{"formula": "rhombohedral As2Te3", "case": "As-site S (S(As)), 1 in 14", "xc": "SevenNet-0+D3(BJ) (machine-learned potential)", "substitution energy E_sub [eV]": 0.37}
{"formula": "La2Pd4As3P", "sg": "P-4m2, #115", "case": "Pd-site Ag (Ag(Pd)) (site 1 of 3), 1 in 16", "xc": "BEEF-vdW", "remark": "doubtful: it includes the strain energy of another functional's geometry", "substitution energy E_sub [eV]": 0.96}
{"formula": "HfTa2Pt2S10", "sg": "P-1", "case": "Cl substituting for S (next to 1 Hf and 2 Ta), 1 in 20", "xc": "rVV10", "substitution energy E_sub [eV]": -0.23}
{"formula": "Bi3SbSe3Te3", "sg": "Cm, #8", "case": "Bi-site As (As(Bi)) (site 1 of 3), 1 in 12", "xc": "rVV10", "substitution energy E_sub [eV]": 0.66}
{"formula": "Ti3TaC2N2", "sg": "R-3m", "case": "Zr substituting for Ta, 1 in 4", "xc": "MS-PBEl", "remark": "doubtful: it includes the strain energy of another functional's geometry", "substitution energy E_sub [eV]": -0.23}
{"formula": "chalcopyrite CdGeAs2", "case": "Cd-site Te (Te(Cd)), 1 in 8", "xc": "DFT-HSE06", "remark": "doubtful: it includes the strain energy of another functional's geometry", "substitution energy E_sub [eV]": 2.23}
{"formula": "BaIrGe3", "sg": "I4mm, #107", "case": "Ge-site As (As(Ge)) (4-fold site), 1 in 15", "xc": "DFT-HSE06", "substitution energy E_sub [eV]": -0.39}
{"formula": "stannite-type Cu2ZnSiSe4", "case": "Zn-site Ga (Ga(Zn)), 1 in 4", "xc": "rMS-RPBEl", "substitution energy E_sub [eV]": 0.97}
{"formula": "Li2O", "sg": "Fm-3m, #225", "case": "Li-site Ni (Ni(Li)), 1 in 32", "xc": "DFT-r2SCAN", "remark": "doubtful: the run may have ended in a false, metastable or unconverged electronic or spin state", "substitution energy E_sub [eV]": 4.33}
{"formula": "Ce3TiSb5", "sg": "P63/mcm", "case": "Bi substituting for Sb (8-fold site), 1 in 20", "xc": "DFT-PBEsol", "substitution energy E_sub [eV]": 0.42}
{"formula": "CoPd2Al3", "sg": "P4/mmm", "case": "Ru substituting for Co, 1 in 4", "xc": "SevenNet-l3i5 (machine-learned potential)", "substitution energy E_sub [eV]": -0.30}
{"formula": "WMoSi4C6", "sg": "P3m1", "case": "Al substituting for Si (site 1 of 4), 1 in 16", "xc": "DFT-HSE06", "remark": "doubtful: it includes the strain energy of another functional's geometry", "substitution energy E_sub [eV]": 0.40}
{"formula": "InAl4P3Sb2", "sg": "R3m, #160", "case": "In-site Cd (Cd(In)), 1 in 4", "xc": "DFT-r2SCAN", "substitution energy E_sub [eV]": 0.53}
{"formula": "V3RuRh4", "sg": "Amm2, #38", "case": "vanadium-site Mn (Mn(V)) (site 1 of 3), 1 in 12", "xc": "DFT-HSE06", "remark": "doubtful: the cells may be in different spin or electronic states, so their differences needn't come from the stated change", "substitution energy E_sub [eV]": -1.58}
{"formula": "Co2AlSi2", "sg": "P-3m1, #164", "case": "Al-site Cd (Cd(Al)), 1 in 9", "xc": "r2SCAN+rVV10+SOC", "substitution energy E_sub [eV]": 2.56}
{"formula": "Hf6CoSe2", "sg": "P31m", "case": "Te substituting for Se, 1 in 6", "xc": "SevenNet-0 (machine-learned potential)", "substitution energy E_sub [eV]": 0.56}
{"formula": "In5AlP4Sb2", "sg": "P3m1, #156", "case": "Sb-site Sn (Sn(Sb)) (site 1 of 2), 1 in 6", "xc": "PET-OMat-S+D3(BJ) (machine-learned potential)", "substitution energy E_sub [eV]": 0.28}
{"formula": "Sc8As3Se4", "sg": "C2/m", "case": "Al substituting for As (site 2 of 2), 1 in 6", "xc": "r2SCAN+SOC", "remark": "doubtful: it includes the strain energy of another functional's geometry", "substitution energy E_sub [eV]": 3.29}
{"formula": "TiMn2Al", "sg": "Fm-3m, #225", "case": "Al-site In (In(Al)), 1 in 8", "xc": "PET-OMat-S (machine-learned potential)", "substitution energy E_sub [eV]": 1.48}
{"formula": "W3Al", "sg": "Pm-3n, #223", "case": "Al-site Cd (Cd(Al)), 1 in 8", "xc": "DFT-PBEsol", "substitution energy E_sub [eV]": 2.19}
{"formula": "rock-salt MgSe", "sg": "Fm-3m, #225", "case": "Mg-site Te (Te(Mg)), 1 in 27", "xc": "r2SCAN+rVV10", "substitution energy E_sub [eV]": 5.28}
{"formula": "Ca4PdN2", "sg": "Cmcm, #63", "case": "Ca-site Ba (Ba(Ca)) (4-fold site), 1 in 16", "xc": "DFT-PBEsol", "substitution energy E_sub [eV]": 0.68}
{"formula": "SrIr2Ge2", "sg": "I4/mmm", "case": "Pt substituting for Ir, 1 in 10", "xc": "r2SCAN+SOC", "remark": "doubtful: it includes the strain energy of another functional's geometry", "substitution energy E_sub [eV]": -0.12}
{"formula": "NiAs-type TiSe", "sg": "P6_3/mmc, #194", "case": "Ti-site Sb (Sb(Ti)), 1 in 18", "xc": "DFT-PBEsol", "substitution energy E_sub [eV]": 4.30}